Simulation summary

Calculations on the reaction O-H* + VCp2 → O-V(C5H5)* + CpH (first ligand exchange) on hydroxylated (101) surface of α-cristobalite SiO₂, 4.9 OH nm⁻², all single silanols (surface supercell of 1.63 nm²) with r²SCAN+rVV10 (remark: this method missed its lab check on barriers; a second program differs on some of this step's energies) yield an activation barrier (from the adsorbed state) of 1.10 eV, a transition-state energy (relative to the separated reactants) of 0.37 eV, a reverse barrier (from the adsorbed products) of 0.80 eV and an overall barrier (largest rise from any state to a later one, desorption included) of 1.69 eV. Calculations on the etch step (*Ge)(*GeH)GeCl2 → the surface without it + GeCl2(g) (GeCl2 leaving; once the site has reacted with 1 HCl) on Ge(110) surface with each topmost Ge atom bonded to one H atom (in-plane cell area of 1.36 nm²) with HSE06-D3(BJ)//r²SCAN+rVV10 with a ωB97M-V cluster correction (remark: r2SCAN+rVV10 missed its lab check on barriers) yield an activation barrier of 1.28 eV and a reverse barrier (from the adsorbed products) of 0.92 eV.